{"formula": "Tl3ClBr2", "sg": "P-3m1", "xc": "hybrid DFT (HSE06)", "theoretical band gap [eV]": 3.06}
{"formula": "(100)-oriented In₂GaAs₂Sb surface", "sg": "I4̄m2, tetragonal", "case": "10.7 Å thick film", "xc": "hybrid DFT (HSE06)", "theoretical band gap [eV]": 0.97}
{"formula": "La₅Zn₄Al", "sg": "P4/mmm, tetragonal", "xc": "DFT (r2SCAN)", "theoretical band gap [eV]": 0.00}
{"formula": "(110)-oriented Ti₂MoAu surface", "sg": "P4/mmm, tetragonal", "case": "4.5 Å thick film", "xc": "HSEsol", "theoretical band gap [eV]": 0.00}